Calculated properties

crystal  space group  case  theory  remark  result
LaAuO  #129  Zn incorporated on the Au sublattice, on 1 of 16 sublattice sites  SOGGA  doubtful: it includes the strain energy of another functional's geometry  substitution energy 0.21 eV
Sc5GeS5  C2/m  -  r2SCAN+SOC  -  cell volume per atom 19.9 Å³ per atom
Cr₃Rh₄  #12  (001) facet, film thickness 11.6 Å  DFT (r2SCAN)  -  γ_surf 2.40 J/m²
LiMgLa₂Au₄Zn₄  #12  -  DFT (r2SCAN)  -  formation energy from the elements -0.61 eV/atom
Li₃Tl  #225  Cd incorporated on the Tl sublattice, on 1 of 8 sublattice sites  MS1  doubtful: it includes the strain energy of another functional's geometry  substitution energy 0.35 eV
CoNi4  I4/m  -  PET-OMat-S (machine-learned potential)  -  cell volume per atom 10.8 Å³ per atom
Ta₃W₃C₂N₄  #156  neutral Ta vacancy (site 1 of 3), cell size N_atoms = 48  HSEsol  -  electronic DOS in a window of about ±0.4 eV centered on the Fermi energy 0.163 states/eV per atom
La₁₃Zn₂  #2  Ga incorporated on the Zn sublattice, on 1 of 4 sublattice sites  hybrid DFT (HSE06)  -  electronic DOS in a window of about ±0.4 eV centered on the Fermi energy 1.097 states/eV per atom
TiTa  #129  (100) facet, film thickness 11.4 Å  EAM (force field)  -  γ_surf 1.91 J/m²
Hf₂ZrS₄Se₂  #5  2D sheet, layer number N = 1  r2SCAN+D3(BJ)  -  E_vac − E_VBM 6.42 eV
CsCrP₂S₇  #5  Cl incorporated on the S sublattice (site 1 of 4), on 1 of 28 sublattice sites  DFT (LDA)  -  M_tot per cell 11 Bohr magnetons; maximum spin magnetic moment on a single atom 3.141 Bohr magnetons
BaFeS2O8  P-3  neutral S vacancy, 36-atom cell  PBEsol+DMFT  -  max. long-lived d moment (PM state) 4.020 Bohr magnetons; highest instantaneous on-site magnetic moment of the d electrons 4.127 Bohr magnetons
Ca₅P₃H  #193  neutral H vacancy, cell size N_atoms = 36  DFT-PBEsol  -  M_tot per cell 1 Bohr magnetons; maximum spin magnetic moment on a single atom 0.037 Bohr magnetons
TaNb₃Mo  #2  -  DFT (r2SCAN)  -  electronic DOS in a window of about ±0.4 eV centered on the Fermi energy 1.063 states/eV per atom
Cu₂ZnBr₄  #111  -  DFT-PBEsol  -  formation energy from the elements -0.63 eV/atom
orthorhombic CuGeO3  Pmma  Al substituting for Cu, 1 in 8  r2SCAN+D3(BJ)  not the ground state  M_tot per cell 6 Bohr magnetons; maximum spin magnetic moment on a single atom 0.680 Bohr magnetons